Calculated properties

* MgCdZn2S4 (P3m1), (11-20) surface, 3.9 Å film: PBEsol nearest-neighbor distance averaged over all atoms 2.284 Å, film thickness (nucleus to nucleus) 2.496 Å, shortest interatomic distance d_min 2.240 Å
* wurtzite ZnTe(11-20) surface (P6_3mc, no. 186), thickness t = 8.5 Å: LDA nearest-neighbor distance averaged over all atoms 2.554 Å, film thickness (nucleus to nucleus) 6.723 Å, shortest interatomic distance d_min 2.534 Å
* BiSbTe (P3m1), (11-20) surface, 4.4 Å film: PBEsol nearest-neighbor distance averaged over all atoms 2.897 Å, film thickness (nucleus to nucleus) 2.258 Å, shortest interatomic distance d_min 2.851 Å
* monoclinic ordered CoGe0.5Si0.5(001) surface (P2_1, no. 4), thickness t = 13.5 Å: PBEsol nearest-neighbor distance averaged over all atoms 2.296 Å, film thickness (nucleus to nucleus) 12.81 Å, shortest interatomic distance d_min 2.205 Å
* AgAuSSe (R3m), (11-20) surface, 6.0 Å film: LDA nearest-neighbor distance averaged over all atoms 2.354 Å, film thickness (nucleus to nucleus) 4.872 Å, shortest interatomic distance d_min 2.302 Å
* tetragonal Zr2Ir(101) surface (I4/mcm, no. 140), thickness t = 6.4 Å: PBEsol nearest-neighbor distance averaged over all atoms 2.653 Å, film thickness (nucleus to nucleus) 4.733 Å, shortest interatomic distance d_min 2.619 Å
* monoclinic Cu2SnS3(010) surface (Cc, no. 9), thickness t = 5.7 Å: PBEsol nearest-neighbor distance averaged over all atoms 2.268 Å, film thickness (nucleus to nucleus) 4.238 Å, shortest interatomic distance d_min 2.216 Å
* MnP-type NiGe(010) surface, thickness t = 8.6 Å: PBEsol nearest-neighbor distance averaged over all atoms 2.310 Å, film thickness (nucleus to nucleus) 6.861 Å, shortest interatomic distance d_min 2.294 Å